Simulation summary

Calculations on tetragonal ordered Hf₀.₇₅Zr₀.₂₅O₂ in P-42m, no. 111 (-3% uniaxial strain along [001]) with GLLB-SC yield a CBM effective mass of 1.06 m0.

With DFT-PBE, we obtain for tetragonal BaHf₂O₆Pb in P4/mmm, no. 123 (remark: doubtful) a CBM effective mass of 0.83 m0.

Calculations on orthorhombic In₂N₅Sc₂Y in Imm2, no. 44 (+1% uniaxial strain along [100], other dimensions held) with DFT-PBE yield a CBM effective mass of 0.28 m0.

Calculations on monoclinic CrO₆W in P2₁, no. 4 with DFT-PBEsol (remark: doubtful) yield a CBM effective mass of 1.04 m0.

With PBE+D3, we obtain for tetragonal Br₆Cs₂CuIn in I4/mmm, no. 139 (+1.5% biaxial strain in the (110) plane, other dimensions held) a CBM effective mass of 1.99 m0.

With GLLB-SC, we obtain for SiO2 in Fd-3m a CBM effective mass of 0.63 m0. Experiment gives SiO2 (amorphous) an electron mass of 0.5 m_e (film, tunnelling effective mass, thermally grown thin oxide, Fowler-Nordheim tunnelling).

With DFT (LDA), we obtain for pyrite-type magnesium ditelluride (+3% biaxial strain in the (111) plane, other dimensions held) (remark: doubtful) a CBM effective mass of 0.55 m0.

With DFT (r2SCAN), we obtain for tetragonal BaLi₂O₇Ta₂ in I4/mmm, no. 139 (+0.75% uniaxial strain along [110]) a CBM effective mass of 0.45 m0.

With DFT-PBE, we obtain for FeSi-type RuSi in P213 (remark: doubtful: the gap is so narrow that the bands may be inverted) a CBM effective mass of 1.05 m0.

Calculations on B1 sodium iodide (-4.5% uniaxial strain along [111], other dimensions held) with DFT-PBE yield a CBM effective mass of 0.26 m0.

Calculations on Ba2SnTiO6 in P4mm with DFT (r2SCAN) yield a CBM effective mass of 0.52 m0.

Calculations on rutile germania with PBE+D3(BJ)-ATM yield a CBM effective mass of 0.22 m0.

With PBEsol+D3, we obtain for orthorhombic Cs₂O₃Pb in Cmc2₁, no. 36 (at 1 GPa) a CBM effective mass of 0.46 m0.

Calculations on orthorhombic Cl₃In₂K in Immm, no. 71 with DFT-PBEsol (remark: doubtful) yield a CBM effective mass of 0.49 m0.

Calculations on ZrPCl in P3m1 with PBE+D3(BJ) yield a CBM effective mass of 1.15 m0.

With WC, we obtain for rhombohedral ordered Ba₀.₂₅Sr₀.₇₅F₂ in R-3m, no. 166 a CBM effective mass of 0.50 m0.

With RPBE, we obtain for tetragonal ordered K₀.₅Na₀.₅TaO₃ in P4/mmm, no. 123 (remark: doubtful) a CBM effective mass of 0.41 m0.

Calculations on Al2AsSb in R3m with DFT-PBE yield a CBM effective mass of 0.08 m0.

Calculations on rhombohedral Al₂K₂O₃S in R-3m, no. 166 with DFT-PBE yield a CBM effective mass of 0.41 m0.

Calculations on HfZrSnGeO8 in Pm (-0.5% uniaxial strain along [001]) with DFT-PBEsol yield a CBM effective mass of 0.38 m0.

Calculations on tetragonal O₂SnZn in P4mm, no. 99 (at 1.5 GPa) with PBE+D3(BJ) yield a CBM effective mass of 0.47 m0.

With DFT-PBE, we obtain for rhombohedral ordered YSc₀.₅In₀.₅N₂ in R3m, no. 160 a CBM effective mass of 0.37 m0.

With DFT-PBE, we obtain for orthorhombic manganese(II) sulfate in Cmcm, no. 63 (+1.5% biaxial strain in the (100) plane) a CBM effective mass of 2.01 m0.

With DFT (LDA), we obtain for Sr2Bi2Se5 in P-3m1 a CBM effective mass of 0.17 m0.